At the r²SCAN level, Sr3ZnSn3 (space group C2/m) (remark: metallic, and in good metals electrons carry most of the heat) shows a B/G of 1.44, a P-wave velocity VP of 3.79 km/s, a transverse wave speed cT of 2.27 km/s, an average sound velocity of 2.52 km/s, a characteristic Debye temperature Θ of 238 K and a glass limit of κ_lat of 0.47 W/m·K.
According to r2SCAN+U shifted to the HSE06 gap, hexagonal Mn3 O8 Sn1 (space group P6₃mc, #186) has a refractive index n (λ → ∞) of 2.34, a high-frequency dielectric constant of 5.48, a RI at 589 nm of 2.46, a Δn (long-wavelength limit) of 0.175, a birefringence at 589 nm of 0.203 and an Abbe coefficient of 14.